Computed values

compound & space group & case & functional & remark & defect formation energy [eV] \\
\hline
Cd$_{6}$SSe$_{4}$Te & Cm & neutral H$_{i}$ defect, 36-atom supercell, referenced to the pure elements & HSE06 hybrid DFT & doubtful: it includes the strain energy of another functional's geometry & 1.86 \\
InMg$_{5}$ & Cmmm & neutral Mg$_{In}$ defect, 36-atom supercell, In-rich conditions & MACE-MPA-0 (machine-learned potential) & - & 0.43 \\
AlTa$_{2}$ZrC$_{2}$ & P6$_{3}$/mmc & neutral H$_{i}$ defect, 48-atom supercell, referenced to the pure elements & vdW-DF3-opt2 & doubtful: it includes the strain energy of another functional's geometry & 0.22 \\
VCu$_{3}$Se$_{2}$Te$_{2}$ & Cmm2 & neutral antisite vanadium on the Te sublattice, 32-atom supercell, referenced to the pure elements & PET-OMat-S (machine-learned potential) & - & 4.32 \\
In2Ga3P4As & Cm & neutral In vacancy (next to 3 As and 1 P), 30-atom cell, from the pure elements & PBEsol+D3(BJ) & doubtful: it includes the strain energy of another functional's geometry & 2.59 \\
GaRh$_{2}$LaGe & I4mm & neutral Ga$_{Ge}$ defect, 25-atom supercell, referenced to the pure elements & DFT (PBEsol) & - & 0.38 \\
GaPt$_{2}$Mg$_{4}$Si & P$\bar{6}$m2 & neutral V$_{Pt}$ defect (next to 3 Ga), 32-atom supercell, referenced to the pure elements & revTPSS & doubtful: it includes the strain energy of another functional's geometry & 3.73 \\
orthorhombic IrWHf2O8 & Cmmm & neutral V_O (next to 2 Hf and 1 Ir), 24-atom simulation cell, with respect to the elemental phases & r²SCAN+D3(BJ)-ATM & - & 4.74 \\
WNi2 & Immm & neutral Ni vacancy, 27-atom cell, Ni-rich & HSE06 hybrid DFT & doubtful: it includes the strain energy of another functional's geometry & 2.39 \\
Cu$_{4}$AuRh & F$\bar{4}$3m & neutral V$_{Rh}$ defect, 24-atom supercell, referenced to the pure elements & r2SCAN meta-GGA & - & 0.96 \\
BaCaZn2Ga2 & P-3m1 & neutral Ba vacancy, 24-atom cell, from the pure elements & r²SCAN-L & doubtful: it includes the strain energy of another functional's geometry & 2.76 \\
triclinic YNaP2S6 & P-1 & neutral V_S (site 1 of 6), 40-atom simulation cell, with respect to the elemental phases & SG4 & doubtful: it includes the strain energy of another functional's geometry & 1.43 \\
KGeH$_{3}$ & Pmn2$_{1}$ & neutral V$_{Ge}$ defect, 40-atom supercell, referenced to the pure elements & mBEEF & doubtful: it includes the strain energy of another functional's geometry & 0.97 \\
Sr$_{3}$GeSe$_{4}$ & Pmn2$_{1}$ & neutral V$_{Sr}$ defect (site 1 of 2), 32-atom supercell, referenced to the pure elements & DFT (PBEsol) & - & 4.71 \\
AlIn$_{7}$PAs$_{7}$ & Pmm2 & neutral P$_{In}$ defect (site 4 of 7), 32-atom supercell, referenced to the pure elements & MS1 & doubtful: it includes the strain energy of another functional's geometry & 2.36 \\
Sc2IrCu & P4/mmm & neutral Ir vacancy, 32-atom cell, from the pure elements & r2SCAN meta-GGA & - & 2.67 \\